DFT results

crystal	space group	case	functional	remark	result	measured
dissociation of adsorbed CCN to adsorbed CN and C on the Al termination of γ-TiAl(110)	-	-	RPBE//rev-vdW-DF2	not checked against measurements	reaction energy (each species adsorbed separately) 0.25 eV	-
amorphous In-Ga-Zn oxide (In:Ga:Zn = 1:3:6)	-	O vacancy (charge +1; the missing O was bonded to 2 Ga and 2 Zn; nearest metals Ga at 1.8 Å, Zn at 2.2 Å, Zn at 2.4 Å, Ga at 3.0 Å and Zn at 3.1 Å)	HSE06 on r²SCAN geometries	not checked against measurements; a learned potential made the glass; it may ionize in a larger cell; this form is never the stable one in HSE06	standard deviation of the whole ESR pattern from In, Ga and H hyperfine splittings 74.6 mT; standard deviation of the whole ESR pattern from In, Ga and H hyperfine splittings (without the nucleus that adds most) 16.2 mT; participation ratio of the spin (as a share of a cell of about 150 atoms) 0.037	-
Co(0001) with adsorbed CH₃C(CH₃)O	-	-	r²SCAN+rVV10//rev-vdW-DF2	the same calculation in rev-vdW-DF2 missed its lab check on binding energies	harmonic free energy of adsorption at 10 Pa (200 °C) 0.17 eV; harmonic free energy of adsorption at 10 Pa (300 °C) 0.45 eV; harmonic free energy of adsorption at 10 Pa (400 °C) 0.73 eV	-
gaseous Ge(OH)⁻	-	triplet, anion of: hydroxogermanium	ωB97X-D3(BJ)	-	Ge-O distance 1.896 Å	-
vacancy left by removing one Si atom from the Pd/Si-terminated (101̄0) surface of Fe₂P-type Pd₂Si	-	bulk-terminated, minimum-surface-energy termination	DFT (r2SCAN)	not checked against measurements; the vibrations may not be converged with the k-points; the crystal distorts easily, so it may depend on the cell; may be far off, as the crystal is nearly unstable	Vineyard attempt frequency (along [001]) 15 THz	-
vacancy-compensated Mn-doped Pca2₁ HfO₂, Mn on 3.12% of cation sites and vacancies on 1.56% of O sites	-	mechanically free, single SQS configuration Hf₃₁MnO₆₃, uniform polarization flip, spacer layers turn polar and polar layers turn into spacers	HSE06 on r²SCAN+rVV10 geometries	another path to the same state is lower	calculated band gap (at the transition state) 3.5 eV	-
near-interface H interstitial at Al₂O₃ on GaN(0001)	-	in a-Al₂O₃, 2.0 Å from interface 2 with the N face (0001̄) of GaN, relaxed with 1 O bond(s) at charge +1 and 2 Al bond(s) at charge -1	TASK	one site in one model; shallow levels aren't counted; its depth differs with its charge	stable charge with the Fermi level at the VBM of GaN 1 e; stable charge with the Fermi level at the CBM of GaN -1 e	-
gas-phase reaction CF₃SO₃H⁻ (weakly bound complex) → CF₃SO₂⁻ + OH	-	parent molecule: trifluoromethanesulfonic acid	ωB97M-V//ωB97X-D3(BJ)	not checked against measurements	dissociation energy at 0 K 1.93 eV	-
aqueous-phase scission of the niobium–oxygen bond in NbO(OH)₂-ONbO(OH)₂ (a molecular model for Nb₂O₅) by HCl	-	via initial addition of the incoming ligand to the metal, 1 M etchant as a preformed complex, 3 added explicit waters	ωB97M-V/C-PCM//B3LYP-D4	this method missed its lab check; the metal has fewer neighbors than in many solids, so may react far more easily than its film; the metal may hold too few waters; ωB97M-V's barriers on metals are below measured ones; forms with a further bridge, which can be much lower, were left out	Gibbs energy barrier at 25 °C (largest rise from the reactants or any minimum reached first) 79.7 kJ/mol; log10 of the Eyring rate per bond in s⁻¹ (25 °C, 1 mol/L of preassociated etchant) -1.2	-
electron-impact fragmentation of Ni(CO)₂(PF₃) gas into the positive ion Ni(CO)₂⁺ and the negative ion PF₃⁻	-	-	ωB97M-V//ωB97X-D3(BJ)	not checked against measurements; the double hybrid and the other functionals disagree	thermochemical threshold energy at 0 K 8.83 eV	-
one V atom on free-standing pristine monolayer 1H-MoSe2	-	at the transition state for passing through	r²SCAN+rVV10	the top is a crossing of two electronic states	deformation energy of the sheet 4.09 eV	-
TiN(111) slab capped by a complete O plane in place of the next N plane, with one O–H bond per three capping O atoms	-	C atom (in C2H7N, which has no bond to the surface; bonded to 3 H and N; one of 2 alike) of reacted Sn(NMe2)4 (split into C6H20N3Sn (with H2 from the slab, with no bond to the surface) and C2H7N (with H from the slab, with no bond to the surface)), surface concentration Γ = 1.08 nm⁻²	RPBE ΔSCF on r²SCAN+rVV10 geometries	its lab check passed, but had no case like this; an idealized termination; other products may be lower; the hole is probably overscreened in this small cell	core-level C 1s binding energy (from the Fermi level, calibrated to one measured line) 286.21 eV	-
oxygen vacancy (V_O) close to the interface between amorphous HfO₂ and amorphous InGaZn₄O₇	-	1.8 Å into the amorphous InGaZn4O7 from interface 1, total charge +2, reaction: H in the O vacancy + H on a nearby anion → the vacancy + H2	HISS	one path at one site in one model; not checked against measurements	reverse barrier 0.24 eV	-
amorphous form of Ga₂O₃	-	O atom (neighbours Ga at 1.82 Å (which has 3 O), Ga at 1.87 Å (5 O), Ga at 1.93 Å (5 O); 6.1 Å from the defect) at an O vacancy holding one H (charge 0; as H on metal; the missing O was bonded to 3 Ga; nearest metals Ga at 1.8 Å, Ga at 1.8 Å, Ga at 1.9 Å, Ga at 3.1 Å and Ga at 3.7 Å)	HSE06 on r²SCAN geometries	not checked against measurements; a learned potential made the glass; this form is never the stable one in HSE06	isotropic ¹⁷O hyperfine coupling -59.9 MHz; principal ¹⁷O hyperfine value (smallest in size) -49.9 MHz; principal ¹⁷O hyperfine value (middle in size) -50.0 MHz; principal ¹⁷O hyperfine value (largest in size) -79.8 MHz	-
zinc-blende InP	-	Vac_P center, most favourable atomic arrangement for each defect charge	hybrid DFT (HSE06)	-	transition level above valence band (+1/-1) 1.06 eV; pressure coefficient of the transition level's height above the valence band (+1/-1) -53 meV/GPa; pressure coefficient of the transition level's depth below the conduction band (+1/-1) 142 meV/GPa	-
Ir(111), with a quarter layer of O in fcc hollows (2×2)	-	C atom (bonded to 3 H and N; C-N 1.36 Å; one of 2 alike) of intact adsorbed HfCp(NMe2)3, coverage 0.98 per nm²	r²SCAN ΔSCF on r²SCAN+rVV10 geometries	not checked against measurements	core-level C 1s binding-energy shift (relative to C bonded to 3 H and N in gaseous HfCp(NMe2)3, after adding the adsorbate-free surface's work function) -0.49 eV; initial-state part of the C 1s shift (relative to C bonded to 3 H and N in gaseous HfCp(NMe2)3, after adding the adsorbate-free surface's work function) 2.54 eV; final-state (screening) part of the C 1s shift (relative to C bonded to 3 H and N in gaseous HfCp(NMe2)3, after adding the adsorbate-free surface's work function) -3.03 eV	-
β-Si3N4	P63/m	averaged over directions	PBEsol (partly with r²SCAN force constants) + Boltzmann transport (3- and 4-phonon and isotope scattering)	the same calculation in r2SCAN missed its lab check; this method makes the pure crystal's conductivity far too high	lattice thermal conductivity at 200 K 302 W/(m K); lattice thermal conductivity at 300 K 163 W/(m K); lattice thermal conductivity at 400 K 109 W/(m K); lattice thermal conductivity at 600 K 64.9 W/(m K)	thermal conductivity = 29 W/(m K) (ceramic, hot-pressed sintered body)
cubic Y₂O₃	No. 206	Al_Y-Hᵢ associate, most favourable atomic arrangement for each defect charge	DFT (r2SCAN)	the pair may not be bound; not checked against measurements	lowest principal value of the elastic dipole (positive if it expands the crystal) (charge -1, Fermi level at the valence band top) -14.5 eV; middle principal value of the elastic dipole (positive if it expands the crystal) (charge -1, Fermi level at the valence band top) -10.5 eV; highest principal value of the elastic dipole (positive if it expands the crystal) (charge -1, Fermi level at the valence band top) -8.2 eV	-
3-atom Ir cluster on bare CoSi₂(111), ending in a Si-Co-Si trilayer	-	lowest-energy configuration found, surface reaction allowed	RPBE	the same calculation in r2SCAN+rVV10 missed its lab check; it reacts with the surface, and a lower structure may well be missing	binding energy per atom against isolated adatoms (positive if bound) -0.11 eV; energy per atom relative to the bulk metal -0.30 eV; binding energy per atom against free atoms (positive if bound) 6.83 eV	-
isolated TiO₂(100) slab of 4 cation layers cleaved from bulk anatase (I41/amd)	-	pristine surface	LDA on r²SCAN+rVV10 geometries	not checked against measurements	surface energy (mean of both faces) 0.8 J/m²; magnitude of the difference between its faces' vacuum levels 0.00 eV	-
amorphous InGaO_x (In/Ga = 3/1)	-	O atom (bonded to 1 In and 2 Ga at 1.83 to 2.27 Å), melt-quench model no. 3, without defects	r²SCAN with semicore states	such values missed their lab check; a learned potential made the glass	quadrupole coupling C_Q of ¹⁷O 3.96 MHz	-
the reaction RuO(OH)* + H* → RuO* + H2O* on Ru(10-11)	-	-	RPBE//rev-vdW-DF2	this method puts whole depositions too far uphill	reaction energy (each species adsorbed separately) 0.74 eV	-
HfF₄ in amorphous form	-	ligand transfer F* + SiHCl(CH3)2 → Cl* + SiHF(CH3)2, which hands Cl to a top Hf atom (originally bonded to 6 F), surface unit cell of 1.39 nm²	transition-state theory on ωB97M-V//r²SCAN+rVV10	r2SCAN+rVV10 missed its lab check on barriers; one site of one small amorphous model	log10 of the rate of crossing the barrier in s⁻¹ (from the gas at 1 Torr, per free site, 150 °C) 2.1; log10 of the rate of crossing the barrier in s⁻¹ (from the gas at 1 Torr, per free site, 250 °C) 1.7; log10 of the rate of crossing the barrier in s⁻¹ (from the gas at 1 Torr, per free site, 350 °C) 1.5; log10 of the rate constant of crossing the barrier in s⁻¹ (from the adsorbed state, 150 °C) 5.0; log10 of the rate constant of crossing the barrier in s⁻¹ (from the adsorbed state, 250 °C) 6.4; log10 of the rate constant of crossing the barrier in s⁻¹ (from the adsorbed state, 350 °C) 7.4	-
α-AlF3(01-12) at its fivefold site	-	ligand transfer F* + GeCl4 → Cl* + GeFCl3, which hands Cl to a top Al atom (originally bonded to 5 F), 1.92 nm² cell	HSE06-D3(BJ)//r²SCAN+rVV10	r2SCAN+rVV10 missed its lab check on barriers; a lower path may exist; the ligand ends on another atom	overall barrier (largest rise from any state to a later one, desorption included) 1.09 eV	-